crystal & symmetry & method & screened Coulomb interaction parameter μ \\
\hline
BeB$_2$ & P6/mmm & a calculation of the electrons' pair interaction (RPA screening on LDA's bands) & 0.21 \\